alpha-quartz SiO₂, copper-sulfur pair (Cuᵢ–S_O), charge 0, spin 1/2, about C1 symmetry, nucleus: Cu with 2 O at 2.15 to 2.22 Å, 1 S at 2.22 Å and 1 Si at 2.26 Å, part of the defect and with the most spin by DD-PBE0 on HSE06 geometries (remark: transition-metal guests' couplings missed their lab check; this charge is never the stable one; the orbital term is left out, and may be large) → ⁶³Cu anisotropic hyperfine constant b (A∥ = a + 2b) 74.4 MHz
alpha-Al₂O₃ (No. 167), copper-gallium pair (Cuᵢ–Ga_Al), charge +2, spin 1/2, about C1 symmetry, nucleus: Cu with 6 O at 1.90 to 2.04 Å and 2 Al at 2.24 to 2.25 Å, part of the defect and with the most spin by r2SCAN on HSE06 geometries (remark: transition-metal guests' couplings missed their lab check; the orbital term is left out, and may be large) → ⁶³Cu anisotropic hyperfine constant b (A∥ = a + 2b) 249 MHz